AlCu4Mg3 in I4/mmm, no. 139 by PBEsol+D3(BJ) → N(E) within ~0.2 eV of EF 0.240 states/eV per atom
TaTiCo2 in P4/mmm, -3% uniaxial strain along [001] by PBEsol → N(E) within ~0.2 eV of EF 1.301 states/eV per atom, mean magnitude of the group velocity on the Fermi surface 3.169 10⁵ m/s, strain energy Es 2.036 meV per atom, σ_uniaxial (tensile > 0) -2.388 GPa
beta-Cr2N in P-31m, no. 162 by r²SCAN → N(E) within ~0.2 eV of EF 1.015 states/eV per atom
Fe3As in Pm-3m by r²SCAN → N(E) within ~0.2 eV of EF 0.391 states/eV per atom, mean magnitude of the group velocity on the Fermi surface 5.386 10⁵ m/s, spin polarization near the Fermi level -19.22 %, VRH shear modulus G 67.16 GPa, Hill Young's modulus EH 176.4 GPa, elastic stiffness constant C11 213.8 GPa
Al3Ag7 in C2/m, no. 12 by BEEF-vdW (remark: doubtful) → N(E) within ~0.2 eV of EF 0.242 states/eV per atom
Mn2VSi in P4/mmm, no. 123 by PBEsol+SOC → N(E) within ~0.2 eV of EF 0.830 states/eV per atom, largest atomic spin magnetic moment 0.522 μ_B, maximum absolute m_orb over all atomic sites 0.010 μ_B
Nb2Ge in I4/mmm, no. 139 by LDA → N(E) within ~0.2 eV of EF 0.547 states/eV per atom, mean magnitude of the group velocity on the Fermi surface 4.633 10⁵ m/s
NbO in P4/nmm by PBEsol → N(E) within ~0.2 eV of EF 0.705 states/eV per atom, mean magnitude of the group velocity on the Fermi surface 3.516 10⁵ m/s